* methylated amorphous SiO2 (a model of SiOCH), with 2.8 Si-CH3 and 1.4 OH per nm², reaction [C2H3O2]* + Ru(EtCp)(dmpd) → dmpd* + [C2H3O2]Ru(EtCp) (Ru(EtCp)(dmpd) = (2,4-dimethylpentadienyl)(ethylcyclopentadienyl)ruthenium) at a full inhibitor layer of acetic acid (bound by AcOH + OH* → C2H3O2* + H2O; 0.7 per nm²), 1.45 nm² cell: HSE06-D3(BJ)//r2SCAN+rVV10 (remark: not checked against measurements; a higher saddle may lie on the way; from a constrained structure, not a true saddle; one patch of a glass that a learned potential made; the slab may have a lower form) saddle-point energy relative to the isolated reactants 3.51 eV, E_a from the adsorbed state 4.29 eV